First-principles data

crystal, space group, experiment, theory, theoretical band gap [eV]
La3HfN4, P2/c, -, r2SCAN, 0.0
Hf3SnO2(AsO4)4, C2/m, -, HSE06, 5.0
Li12Cu10Te11, C2, -, DD-r²SCANH with spin-orbit coupling, 2.0
Mg4PoSe3, Pmn21, -, HSE06, 2.9
NaPd3AsP5, C2/c, -, HSE06, 1.1
GdLuO3, R-3, -, HSE06, 5.7
K2Zr(PO4)2, P-3, -, HSE06, 6.6
γ-In2Se3, P61, band gap 1.81 eV (γ), r²SCAN+rVV10, 1.5